Computed values

| Compound | Space group | Functional | Result |
|---|---|---|---|
| Ag4GaZn2 | #65 | DFT (r2SCAN) | ε2 at 0.5 eV excluding the intraband (Drude) term 85; ε2 at 0.75 eV excluding the intraband (Drude) term 44; ε2 at 1 eV excluding the intraband (Drude) term 32; ε2 at 1.25 eV excluding the intraband (Drude) term 25; ε2 at 1.5 eV excluding the intraband (Drude) term 19; ε2 at 2 eV excluding the intraband (Drude) term 17 |
| ordered Mn2In0.5Ga0.5C | #187 | DFT (r2SCAN) | ε2 at 3 eV excluding the intraband (Drude) term 16; ε2 at 5 eV excluding the intraband (Drude) term 15 |
| Ba3Pd4Bi4 | Pmmm | r2SCAN+rVV10 | ε2 at 3 eV excluding the intraband (Drude) term 9.7; ε2 at 5 eV excluding the intraband (Drude) term 6.4 |
| GeMnNb | #189 | DFT (r2SCAN) | ε2 at 3 eV excluding the intraband (Drude) term 15; ε2 at 5 eV excluding the intraband (Drude) term 9.6 |
| In2Mg3Sn | #65 | DFT (r2SCAN) | ε2 at 3 eV excluding the intraband (Drude) term 7.8; ε2 at 5 eV excluding the intraband (Drude) term 1.3 |
| V2CrNi9 | P4/mmm | DFT (r2SCAN) | ε2 at 0.5 eV excluding the intraband (Drude) term 94; ε2 at 0.75 eV excluding the intraband (Drude) term 67; ε2 at 1 eV excluding the intraband (Drude) term 56; ε2 at 1.25 eV excluding the intraband (Drude) term 46; ε2 at 1.5 eV excluding the intraband (Drude) term 49; ε2 at 2 eV excluding the intraband (Drude) term 43 |
| Al5ScTi2 | #139 | DFT (r2SCAN) | ε2 at 3 eV excluding the intraband (Drude) term 15; ε2 at 5 eV excluding the intraband (Drude) term 11 |
| Ti4Rh7Ge6 | Im-3m | DFT (r2SCAN) | ε2 at 0.5 eV excluding the intraband (Drude) term 7.2; ε2 at 0.75 eV excluding the intraband (Drude) term 29; ε2 at 1 eV excluding the intraband (Drude) term 32; ε2 at 1.25 eV excluding the intraband (Drude) term 29; ε2 at 1.5 eV excluding the intraband (Drude) term 39; ε2 at 2 eV excluding the intraband (Drude) term 26 |
| Cu2V3 | #139 | DFT (r2SCAN) | ε2 at 3 eV excluding the intraband (Drude) term 22; ε2 at 5 eV excluding the intraband (Drude) term 10 |
| AsRh5Ti | #123 | DFT (r2SCAN) | ε2 at 0.5 eV excluding the intraband (Drude) term 50; ε2 at 0.75 eV excluding the intraband (Drude) term 45; ε2 at 1 eV excluding the intraband (Drude) term 41; ε2 at 1.25 eV excluding the intraband (Drude) term 37; ε2 at 1.5 eV excluding the intraband (Drude) term 25; ε2 at 2 eV excluding the intraband (Drude) term 27 |
| B6Eu3Rh8 | #69 | DFT (r2SCAN) | ε2 at 0.5 eV excluding the intraband (Drude) term 42; ε2 at 0.75 eV excluding the intraband (Drude) term 34; ε2 at 1 eV excluding the intraband (Drude) term 28; ε2 at 1.25 eV excluding the intraband (Drude) term 27; ε2 at 1.5 eV excluding the intraband (Drude) term 25; ε2 at 2 eV excluding the intraband (Drude) term 18 |
| Ca2Au9Sn | R-3m | DFT (r2SCAN) | ε2 at 3 eV excluding the intraband (Drude) term 7.5; ε2 at 5 eV excluding the intraband (Drude) term 5.1 |
| ScIr2Zn | P4/mmm | DFT (r2SCAN) | ε2 at 3 eV excluding the intraband (Drude) term 10; ε2 at 5 eV excluding the intraband (Drude) term 13 |
| GeNi2Zn | #123 | DFT (r2SCAN) | ε2 at 0.5 eV excluding the intraband (Drude) term 26; ε2 at 0.75 eV excluding the intraband (Drude) term 15; ε2 at 1 eV excluding the intraband (Drude) term 9.1; ε2 at 1.25 eV excluding the intraband (Drude) term 11; ε2 at 1.5 eV excluding the intraband (Drude) term 16; ε2 at 2 eV excluding the intraband (Drude) term 10 |
| CrFe2Ni | I-4m2 | DFT (r2SCAN) | ε2 at 0.5 eV excluding the intraband (Drude) term 41; ε2 at 0.75 eV excluding the intraband (Drude) term 45; ε2 at 1 eV excluding the intraband (Drude) term 32; ε2 at 1.25 eV excluding the intraband (Drude) term 34; ε2 at 1.5 eV excluding the intraband (Drude) term 32; ε2 at 2 eV excluding the intraband (Drude) term 33 |
| MoTe2Zr6 | #189 | DFT (r2SCAN) | ε2 at 3 eV excluding the intraband (Drude) term 17; ε2 at 5 eV excluding the intraband (Drude) term 8.2 |